First-principles data

[HSE06-D3(BJ)//r2SCAN+rVV10] amorphous SiO2 with 4.1 OH per nm², reaction O-H* + HfCp2Me2 → O-Hf(C5H5)2Me* + CH4 (HfCp2Me2 = bis(cyclopentadienyl)dimethylhafnium) at a full inhibitor layer of trimethoxy(propyl)silane (bound by Si(nPr)(OMe)3 + H* → SiC5H13O2* + CH4O; 2.8 per nm²), 1.45 nm² cell (remark: not checked against measurements; from a constrained structure, not a true saddle; one patch of a glass that a learned potential made; the slab has a lower form): transition-state energy referenced to the reactants at infinite separation = 4.35 eV, activation energy E_a referenced to the adsorbed state = 4.99 eV, TS energy on the inhibited surface relative to that on the uninhibited surface, each at its best site = 5.19 eV